Simulation summary

When a Ga atom (bonded to 4 O; to 5 O without the defect; 2.26 Å from the defect) at an O vacancy holding one H (charge +1; as H on metal; the missing O was bonded to 2 Ga and 2 Zn; nearest metals Zn at 1.7 Å, Ga at 1.7 Å, Ga at 2.3 Å, Zn at 2.6 Å and Zn at 3.6 Å) in InGaZnO$_4$ (amorphous) is calculated with HSE06 on r²SCAN geometries (remark: such values missed their lab check; a learned potential made the glass; the sign means little, as η is near 1), the C_Q(⁷¹Ga) is -9.8 MHz.

When a pair made of a Mg-for-Hf substitution and a vacant O site in monoclinic HfO$_2$ (P2$_1$/c, #14) (in its lowest form at each charge) is calculated with r2SCAN (remark: not checked against measurements), the ΔV$_{rel}$ (q = -2, E$_F$ = E$_V$) is 0.9 Å3, the relaxation volume (charge state -2, electron reservoir at the CBM) is -0.8 Å3, the gradient of formation energy against tensile biaxial strain, (001) plane, charge -2, p-type limit (E$_F$ at VBM) is -56 meV/% and the slope of defect formation energy vs. tensile strain, uniaxial stress along [100], charge -2, Fermi level at the valence band edge is -87 meV/%.

We ran RPBE//r²SCAN+rVV10 on an inhibitor layer of pinacolborane (bound by HBpin → BC6H12O2* + ½ H2) on clean W(110) (1.48 nm² cell) (remark: r2SCAN+rVV10 missed its lab check on layers' densities and losses; this form may be reached only by further steps) and found that its incremental reaction energy per molecule from 0 to 0.7 molecules per nm² is -0.19 eV, its incremental reaction energy per molecule from 0.7 to 1.3 molecules per nm² is -0.05 eV, its incremental reaction energy per molecule from 1.3 to 2 molecules per nm² is 0.25 eV and its incremental reaction energy per molecule from 2 to 2.7 molecules per nm² is 1.72 eV.

We ran rev-vdW-DF2//r²SCAN+rVV10 on the reaction Ru(acac)2(CO)2 → Ru(acac)2(CO)* + CO (Ru(acac)2(CO)2 = bis(acetylacetonato)dicarbonylruthenium) on SiOCH model surface of methylated a-SiO$_2$ (2.8 Si-CH$_3$/nm², 1.4 OH/nm²) (1.45 nm² cell) (remark: not checked against measurements; one patch of a glass that a learned potential made; the slab may have a lower form) and found that its reaction energy from the separated reactants to the adsorbed products is 0.59 eV, its overall reaction energy, separated reactants to separated products is 0.81 eV and its energy of desorption of the volatile product is 0.22 eV.

When Ir self-diffusion in bulk fcc Ir is calculated with PBEsol (remark: the same calculation in r2SCAN missed its lab check), the migration barrier of the Ir vacancy is 2.80 eV and the migration barrier of the Ir self-interstitial is 0.12 eV.

We ran RPBE//rev-vdW-DF2 on the reaction cyclo[CH(CH3)CH2CH2CH2CH2]* → cyclo[C(CH3)CH2CH2CH2CH2]* + H* on Al/Sc-terminated Al3Sc(111) (remark: not checked against measurements) and found that its reaction energy for separately adsorbed reactants and products is 0.87 eV.

When a single gas-phase pair of neutral Mg and Cd atoms (lowest electronic state found, spin-unrestricted) is calculated with scalar-relativistic r²SCAN, the expectation value of S² at a separation of 0.5 Å is 0.00, the expectation value of S² at a separation of 0.6 Å is 0.00, the expectation value of S² at a separation of 0.7 Å is 0.00, the expectation value of S² at a separation of 0.8 Å is 2.01, the expectation value of S² at a separation of 0.9 Å is 6.00 and the expectation value of S² at a separation of 1 Å is 2.31.

We ran optB88-vdW//rev-vdW-DF2 on the cyclo-C(CHCH)CHCHCHCHCH adsorption structure on Ru(10$\bar{1}$1) (remark: the same calculation in rev-vdW-DF2 missed its lab check) and found that its formation energy referenced to gas-phase CH$_4$ and H$_2$ is 5.48 eV.

We ran ωB97M-V/SMD//B3LYP-D4 on the aqueous cleavage of the Si-Si bond of Si(OSiH3)(SiH3)2-SiH3 (a cluster model of silicon under its native oxide) by F⁻ (3 further explicit waters, etchant at 1 mol/L, associative path) (remark: this method missed its lab check; no saddle was found, so a constrained structure stands in for it) and found that its ΔG‡ of TS2 (Si–Si scission, 25 °C) measured from the separated reactants is 65.8 kJ/mol.

We ran RPBE//r²SCAN+rVV10 on the reaction H2O(g) + H* → OH* + H2(g) (exchange with a surface group; the molecule's H atom bonds to the surface group's H atom, and the rest of the molecule stays on the surface) at a surface Ga atom on otherwise clean GaN(11-20) (1.14 nm² cell) (remark: not checked against measurements; the barrier may be largely the molecule's release from another site) and found that its energy barrier relative to the adsorbed reactants is 1.69 eV, its TS energy relative to isolated reactants is 0.60 eV and its reverse activation energy relative to the adsorbed products is 0.82 eV.

When initially bare AlN(10-10), after replacing 4.3 N per nm² by 3 Cl each (0.93 nm² cell) is calculated with r²SCAN+rVV10 (remark: a rebuilt layer, which a real surface needn't reach), the ⟨q$_{Bader}$⟩, added Cl, CN_Al = 2 is -0.87 e and the average Cl-Al distance for added Cl with 2 bonded Al neighbors is 2.254 Å.

We ran PBE0-D3(BJ) on gaseous BH3(AsH3) and found that its B-H bond length (central atom to ligand) is 1.206 Å, its B-As bond length (central atom to ligand) is 2.051 Å, its central B atomic charge from intrinsic atomic orbitals is -0.63 e and its Bader charge of the central B atom is 1.67 e.

We ran r2SCAN on one added water molecule (whole or as two hydroxyls) in amorphous Ga-Zn oxide (Ga:Zn = 1:2) (charge 0, as two hydroxyls, with O bonded to Ga at 1.87 Å, Zn at 1.98 Å, and O bonded to Zn at 1.95 Å, Zn at 2.03 Å, Zn at 2.05 Å) (remark: a learned potential made the glass) and found that its highest harmonic LVM wavenumber of the defect in a rigid host is 2928 cm-1 and its average net Bader charge on that O is -1.31 e.

When the etch step (*Si)2GeCl2 → the surface without it + GeCl2(g) (GeCl2 leaving; once the site has reacted with 1 Cl2; Ge in place of the reacting Si atom) on Si(100)-(2×1) slab fully Cl-capped at the dimers, one Cl per dimer atom (1.18 nm² cell) is calculated with r²SCAN+rVV10 (remark: includes the strain of a crowded layer), the ΔE$_{ZPE}$ for the activation barrier is -0.03 eV and the zero-point contribution to ΔE$_{rxn}$ to the separated products is -0.08 eV.

When the gas-phase reaction W(NtBu)2(OtBu)2 → W(NtBu)2(OH)(OtBu) + Me2C=CH2 is calculated with ωB97M(2)//ωB97M-V (remark: not checked against measurements), the ΔH^‡(298 K), single step is 223.8 kJ/mol.

We ran r²SCAN+rVV10 on the etch step (*Ge)2(*SiBr)GeBr → (*Ge)2GeBr2 + *Si (Br moving from its neighbour; once the site has reacted with 1 Br2) on bare Si0.5Ge0.5(100), with buckled dimers (p(2×2)) (1.22 nm² cell) (remark: one random arrangement of the alloy; other bonds change too; the product isn't quite the equation's) and found that its zero-point correction to the reaction energy is -0.02 eV.